Calculated properties

amorphous form of InGaZnO<sub>4</sub>, Zn atom (bonded to 4 O; 3.92 Å from the defect) at an O vacancy (charge 0; the missing O was bonded to 1 In and 3 Zn; nearest metals In at 1.6 Å, Zn at 1.8 Å, Zn at 2.2 Å, Zn at 2.6 Å and In at 3.2 Å)
functional: LAK on r²SCAN geometries
remark: such values missed their lab check; a learned potential made the glass
⁶⁷Zn quadrupole coupling C_Q (eQV_zz/h): 24.9 MHz

InP [F-43m], Tl on In's site at the intrinsic stacking fault on (111), charge 0
functional: r²SCAN (VASP)
remark: not checked against measurements; no larger than its uncertainty
change in the fault energy per 1% of sites (of the In sites, estimated for a dilute random solution): 0.2 mJ/m²

CH<sub>3</sub>C(CH<sub>2</sub>)CH<sub>2</sub> on the Si-terminated (110) surface of Mo<sub>3</sub>Si
functional: rev-vdW-DF2
net QTAIM charge on the adsorbate: -0.58 e
adsorption-induced work function change at a coverage of one adsorbate per 1.35 nm²: -0.48 eV
highest adsorbate normal-mode frequency (harmonic approximation): 3127 cm⁻¹

amorphous SiO<sub>2</sub> surface with an OH density of 4.1 nm⁻², methoxo(methyl)bis(methylcyclopentadienyl)hafnium adsorbed on a full inhibitor layer of trimethoxy(propyl)silane (bound by Si(nPr)(OMe)3 + H* → SiC5H13O2* + CH4O; 2.8 per nm²), less one molecule per cell,, surface cell area 1.45 nm², p = 10 Pa
functional: transition-state theory on r²SCAN+rVV10
remark: not checked against measurements; one patch of a glass that a learned potential made; the slab has a lower form; with estimated vibrations
log10 of the equilibrium site occupancy (fraction of sites) by the intact molecule at 250 °C, neglecting reactions: -7.3

β-Si3N4(0001) with 6.0 F and 6.0 NH per nm², surface N atom (bonded to 3 Si; 1.1 Å below the surface's top heavy atom; one of 3 alike)
functional: HSE06 ΔSCF on r²SCAN+rVV10 geometries
remark: its lab check passed, but had no case like this
N 1s ionization potential (IP, relative to vacuum, aligned to one experimental line): 402.89 eV
N 1s binding energy shift relative to the substrate peak: 0.10 eV

amorphous phase of In-Ga-Zn-O with 1:3:6 cation stoichiometry, O atom (bonded to 3 Ga at 1.89 to 1.91 Å), melt-quench model no. 4, without defects
functional: DFT-r2SCAN
remark: such values missed their lab check; a learned potential made the glass
¹⁷O NMR quadrupolar coupling parameter C_Q: 5.76 MHz
quadrupole asymmetry parameter η: 0.17

α-Al2O3 [R-3c], interstitial O next to interstitial O, charge +2, spin 1, about C1 symmetry, nucleus: O with 4 Al at 1.87 to 1.99 Å, 2.41 Å from the atom with the most spin
functional: DFT-HSE06
isotropic ¹⁷O HFCC: -6.40 MHz
¹⁷O axial hyperfine parameter b with A∥ = a + 2b: -6.13 MHz
¹⁷O C<sub>Q</sub>: 1.82 MHz
η: 0.63
Voronoi atomic spin population ρ: 0.067 electrons
local s-channel spin population (PAW-sphere projection): 0.002 electrons

hydrogen–tellurium neutral-atom pair in isolation, head-on impact, CM-frame energies, lowest electronic state obtained
functional: scalar-relativistic MP2
remark: not checked against measurements
distance of closest approach r<sub>0</sub> at E = 1000 eV: 0.2062 Å
distance of closest approach r<sub>0</sub> at E = 3000 eV: 0.1101 Å

Si(111), with one H on each top Si atom, etch step (*Si)3Si(NH2) + HF(g) → (*Si)2SiF(NH2) + *SiH (HF breaking the Si-Si back bond), 1.15 nm² cell
functional: HSE06-D3(BJ)//r²SCAN+rVV10
remark: not checked against measurements
initial-state adsorption energy E<sub>ad</sub> (negative for binding): -0.52 eV
energy change on forming the product from the separated reactants: -0.21 eV

aqueous [Ca(H3SiO4)(H2O)6]⁺, pentagonal bipyramidal, singlet, ligand bound by 1 O, protonated at O ×3; ligand, in any protonation state: silicate
functional: B3LYP-D4/C-PCM with 12 explicit outer waters
Ca–O(ligand) distance (mean): 2.333 Å
average Ca–OH₂ bond length: 2.465 Å
number of H-bonds donated by the solute to the outer waters: 12
hydrogen-bond number N<sub>HB</sub> (donor: outer waters, acceptor: solute): 5

gaseous AlH3(NMe3), name: trihydrido(trimethylamine)aluminium
functional: binary-encounter-Bethe (BEB) theory on Hartree-Fock orbitals with an ωB97M-V threshold
remark: not checked against measurements
peak value of the total electron ionisation cross-section Q<sub>ion</sub>: 14.5 Å²
electron energy E<sub>max</sub> at peak ionization cross section: 69 eV

O2 on Se's site in free-standing monolayer GaSe
functional: rev-vdW-DF2
remark: a lower bound, as the guest's own compounds aren't counted; not checked against measurements
defect formation energy in the neutral charge state, Ga-rich limit, O<sub>2</sub> gas as the O reservoir: -4.91 eV
defect formation energy in the neutral charge state, Se-rich limit, O<sub>2</sub> gas as the O reservoir: -3.85 eV

the reaction CCHCHCHC* → CHCHCHC* + C* on Si-terminated ZrSi2(021) (axes c < a < b)
functional: harmonic transition-state theory on optB88-vdW//rev-vdW-DF2
remark: the same calculation in rev-vdW-DF2 missed its lab check on barriers
base-10 logarithm of the forward reaction rate constant in s⁻¹ at 200 °C: 3.5
base-10 logarithm of the forward reaction rate constant in s⁻¹ at 300 °C: 5.1
base-10 logarithm of the forward reaction rate constant in s⁻¹ at 400 °C: 6.2
log10 of the reverse rate constant in s⁻¹ at 300 °C, per site at unit coverages: 0.7

amorphous HfO<sub>2</sub> surface with an OH density of 6.7 nm⁻², reaction OH* + SiMe3(NHSiMe3) → hmds* + H2O (SiMe3(NHSiMe3) = hexamethyldisilazane), A = 1.19 nm² per cell
functional: r²SCAN+rVV10
remark: one patch of a glass that a learned potential made
length of the Hf-N bond created by the reaction, measured in the product: 2.11 Å

W_6 on θ-TaN(0001) terminated by 1 ML NH at the next N sites, most stable three-dimensional or standing geometry
functional: DFT-PBEsol
remark: an idealized termination
d<sub>min</sub>(W-W) in the cluster: 2.33 Å
shortest interatomic distance to N in the surface: 2.08 Å
overall charge state of the cluster from Bader charge analysis: 2.09 e
net Hirshfeld spin moment of the cluster: 0.0 Bohr magnetons
E<sub>adh</sub>, frozen free-cluster reference (positive = bound): 7.83 eV

monoclinic ZrO<sub>2</sub>, substitutional chlorine on the oxygen site (Cl<sub>O</sub>), charge-state-specific ground-state geometry
functional: DFT-HSE06
remark: not checked against measurements
relaxation volume of the defect with charge -1, electron chemical potential at the VBM: 7.1 Å^3
relaxation volume ΔV<sub>rel</sub> of the -1 charge state, Fermi energy at the conduction band edge: 7.7 Å^3
∂E^f/∂ε<sub>biax</sub>, (001) plane, tensile ε > 0, q = -1, E<sub>F</sub> = VBM: -305 meV/%
∂E<sub>form</sub>/∂ε for [100] uniaxial loading with free lateral relaxation, tensile strain positive, charge -1, Fermi energy at the VBM: -62 meV/%

reaction Ti(N(CH3)2)2(NH)Cl2* → Ti(N(CH3)2)2Cl2* + NH* on N/Ti-terminated TiN(100)
functional: harmonic transition-state theory on RPBE//rev-vdW-DF2
base-10 logarithm of the forward reaction rate constant in s⁻¹ at 200 °C: -9.6
base-10 logarithm of the forward reaction rate constant in s⁻¹ at 300 °C: -5.6
base-10 logarithm of the forward reaction rate constant in s⁻¹ at 400 °C: -2.8
log10 of the reverse rate constant in s⁻¹ at 300 °C, per site at unit coverages: 2.0

gaseous [Hf(OEt)4]2
functional: PBE0-D3(BJ)
shortest Hf–O bond distance between the central atom and a ligand: 1.927 Å
longest Hf-O bond length, centre to ligand: 2.194 Å
q<sub>IAO</sub> of the central Hf: 1.55 e
Q<sub>Bader</sub> of the central Hf: 2.71 e
internuclear distance between the central atoms: 3.544 Å

dissociation of adsorbed CNH<sub>2</sub> into adsorbed CNH and H on Ir(111)
functional: RPBE//rev-vdW-DF2
remark: not checked against measurements
ΔE<sub>rxn</sub> (species adsorbed separately): 0.36 eV

Ru(CH2CHCH2)(cod) adsorbed on Ru(0001), cod: 1,5-cyclooctadiene
functional: rev-vdW-DF2
carbon–hydrogen bond length in the adsorbate: 1.18 Å

amorphous phase of In-Ga-Zn-O with 3:1:1 cation stoichiometry, In atom (bonded to 5 O; 2.87 Å from the defect) at an O vacancy holding one H (charge +1; as H on metal; the missing O was bonded to 3 In and 1 Ga; nearest metals Ga at 2.0 Å, In at 2.3 Å, In at 2.4 Å, In at 2.5 Å and In at 2.9 Å)
functional: DFT-r2SCAN
remark: not checked against measurements; a learned potential made the glass; without the cell's charged background, about 0.2 eV higher per unit of positive charge; with the core hole its sign may differ
initial-state In 1s core-level shift (CLS) from the mean In binding energy in the defect-free film: 0.41 eV
initial-state contribution to the In 1s binding energy shift, referenced to the same atom with no defect present: 0.05 eV

a 3-layer stack of H-MoTe2 in AbA BcB AbA stacking, sites lettered from the bottom, anions in capitals, doped by two symmetric gates, carriers at 300 K, atoms held fixed
functional: DFT (LDA)
remark: not checked against measurements; rough if the carriers fill a light pocket
height of the Fermi level above the top of the valence band at 3×10¹³ holes per square centimeter: 1 meV
height of the Fermi level above the top of the valence band at 1×10¹³ holes per square centimeter: 31 meV
height of the Fermi level above the top of the valence band at 0.3×10¹³ holes per square centimeter: 63 meV
Fermi-level offset E<sub>F</sub> − E<sub>c</sub> at an n-type sheet carrier concentration of 0.3×10¹³ cm⁻²: -70 meV
Fermi-level offset E<sub>F</sub> − E<sub>c</sub> at an n-type sheet carrier concentration of 1×10¹³ cm⁻²: -37 meV
Fermi-level offset E<sub>F</sub> − E<sub>c</sub> at an n-type sheet carrier concentration of 3×10¹³ cm⁻²: -3 meV

gaseous Ta(allyl)Cl4⁺, doublet, rearranged, cation of: (allyl)tetrachlorotantalum
functional: ωB97X-D3(BJ)
zero-point vibrational energy: 2.041 eV

gaseous SnCl4(thf)⁺, doublet, in loosely held pieces, cation of: tetrachloro(tetrahydrofuran)tin
functional: ωB97X-D3(BJ)
zero-point vibrational energy: 3.274 eV

wurtzite Al0.67Sc0.33N with Y on 16.7% of the cation sites, stress-free, one quasi-random Al24Sc16Y8N48 cell, single domain
functional: DFT-PBEsol
remark: not checked against measurements
piezoelectric constant e<sub>33</sub>: 3.20 C/m2
piezoelectric constant e<sub>31</sub>: -0.85 C/m2
piezoelectric constant e<sub>15</sub>: -0.23 C/m2
piezoelectric stress constant e<sub>31</sub>,f of a clamped thin film: -3.66 C/m2

AlMe2Cl adsorbed on Mo(110), with half a layer of O in threefold hollows (2×1), non-dissociative adsorption, θ = 0.89 nm⁻²
functional: rev-vdW-DF2
remark: not checked against measurements; counts from the monomer, though the vapour can be largely dimers; at best metastable, as a reacted form is lower in r2SCAN+rVV10
adsorption energy E<sub>ads</sub> (negative = exothermic): -1.86 eV

the gas-phase dissociative electron attachment e⁻ + SnH(NH2) → Sn(NH2)⁻ + H
functional: r²SCAN-D4//ωB97X-D3(BJ)
remark: not checked against measurements
0 K thermochemical threshold energy: 1.95 eV

gas-phase reaction FeCp2 + NH3 → FeCp(NH2) + CpH
functional: r²SCAN-D4//PBE0-D3(BJ)
remark: not checked against measurements
heat of reaction at 298 K (ΔH, negative if exothermic): 209.2 kJ/mol

Y-doped wurtzite Al<sub>0.75</sub>Sc<sub>0.25</sub>N with Y on 16.7% of cation sites, film orientation (0001), -1% biaxial strain, Al<sub>28</sub>Sc<sub>12</sub>Y<sub>8</sub>N<sub>48</sub> simulation cell, one quasi-random structure
functional: r²SCAN+rVV10
remark: not checked against measurements
open-circuit longitudinal sound velocity along the c axis: 8.15 km/s

CaSi [No. 63], vacancy-mediated Si self-diffusion jump, hop length 3.9 Å, hop vector (0, 0, -1) in units of the lattice vectors a, b, c
functional: DFT-PBEsol
remark: not checked against measurements
migration barrier: 2.27 eV

bare NiSi(010), in the setting Pnma, whose b is the shortest axis, surface Si atom (bonded to 4 Ni and Si, and to O of the adsorbate; 0.1 Å above the adsorbate-free surface's top heavy atom; one of 2 alike) beside intact adsorbed O3, coverage 0.89 per nm²
functional: r²SCAN+rVV10
remark: the thin slab distorts; the surface is metastable, as it has a lower form; at best metastable, as a reacted form is lower
minimum Si–Ni bond length: 2.26 Å
largest bonded Si–Ni distance: 2.43 Å
bond length d(Si-Si): 2.51 Å
distance from surface Si to the bonded O atom of the adsorbate: 1.70 Å

TiSi<sub>2</sub> [No. 63], Ti randomly substituted for Si, 6.1 defects per 100 lattice sites, i.e. 9% of the Si sublattice
functional: DFT-PBEsol
minimum Ti–Ti nearest-neighbor distance: 2.46 Å
smallest separation between any titanium atom and its nearest silicon neighbour: 2.46 Å
minimum Si–Si nearest-neighbor distance: 2.34 Å